DFT results

α-cristobalite SiO2(101) with single silanols (one OH per surface Si) at 4.9 per nm², reaction O-Zr(C5H5)(NMe2)2* + O3 → O-Zr(NMe2)2(C5H5O3)* (oxidant's insertion; following O-H* + ZrCp(NMe2)3 → O-Zr(C5H5)(NMe2)2* + HNMe2; the grafted Zr is bonded to one O of the surface), A = 1.63 nm² per surface cell / rev-vdW-DF2//r2SCAN+rVV10 (remark: not checked against measurements; an electron probably moves on adsorption; the surface has already gained unpaired spins) / E_ads of the unreacted molecule (negative = bound): -0.70 eV
H-terminated Si(001)-(2×1), reaction Si2H6(g) + H* → SiH3* + SiH4(g) (exchange with a surface group; the molecule's Si atom gives one of its own H atoms to the leaving group, and takes the surface's) at a surface Si atom, A = 2.36 nm² per surface cell / rev-vdW-DF2//r2SCAN+rVV10 (remark: not checked against measurements) / E_ads of the unreacted molecule (negative = bound): -0.35 eV / reaction energy from separated reactants to separated products: -0.32 eV / ΔE_rxn from the separated reactants to the adsorbed products, prior to desorption: -0.46 eV / energy required to desorb the gaseous product: 0.13 eV
H-covered Si(001)-2×1, with one Ge atom just under the site, reaction Si2H6(g) + H* → SiH3* + SiH4(g) (exchange with a surface group; the molecule's Si atom gives one of its own H atoms to the leaving group, and takes the surface's) at a surface Si atom, A = 2.36 nm² per surface cell / RPBE//r2SCAN+rVV10 (remark: not checked against measurements) / E_ads of the unreacted molecule (negative = bound): 0.38 eV / reaction energy from separated reactants to separated products: -0.11 eV / ΔE_rxn from the separated reactants to the adsorbed products, prior to desorption: 0.08 eV / energy required to desorb the gaseous product: -0.19 eV
bare monoclinic HfO2(-111), ligand transfer O* + SO2Cl2 → O-SO2Cl* + Cl*, which hands Cl to a top Hf atom (originally bonded to 6 O), 1.31 nm² cell / HSE06-D3(BJ)//r2SCAN+rVV10 (remark: not checked against measurements) / adsorption energy E_ads prior to reaction, with negative values for exothermic adsorption: -1.09 eV